## monoclinic K3Cd2SbO6 [C2/m, No. 12]
DFT-HSE06 results
lattice thermal conductivity κa at 300 K (Boltzmann transport, HSE06 hybrid functional): 3.93 W m-1 K-1
lattice thermal conductivity κb at 300 K from HSE06 BTE calculations: 3.67 W m-1 K-1
c-axis lattice thermal conductivity at 300 K from the Boltzmann transport equation with HSE06: 2.87 W m-1 K-1
mean free path above which phonons carry half of the heat at 300 K (Boltzmann transport, HSE06): 23.4 nm
directionally averaged lattice thermal conductivity κL of the isotopically pure crystal at 300 K from the HSE06 phonon BTE: 3.49 W m-1 K-1
four-phonon scattering fraction for heat-carrying phonons at 300 K (BTE, HSE06): 11.0 %

## hexagonal Ba3Ga2Al3 [P6_3/mmc, No. 194]
DFT-r2SCAN results
magnetization M: 0.00 μB per atom